{"compound": "Nb2Ir3Ru3", "space_group": "P-6m2, hexagonal", "system": "1/1 superlattice", "method": "LDA", "calculated bandgap energy [eV]": 0.00}
{"compound": "Ba2Sr3Pd", "space_group": "Immm, orthorhombic", "method": "PBEsol", "formation energy from the elements [eV per atom]": -0.20}